Computed values

| Crystal | Case | Theory | Shortest Si–Mo bond length, q = 0 [Å] | Δr(Si) from the lattice site, q = 0 [Å] | Shortest Si–Mo bond length, q = -1 [Å] | Δr(Si) from the lattice site, q = -1 [Å] |
|---|---|---|---|---|---|---|
| 2H-MoS2 | silicon at the sulfur position (SiS) | DD-RSH-CAM | 2.40 | 0.03 | 2.45 | 0.09 |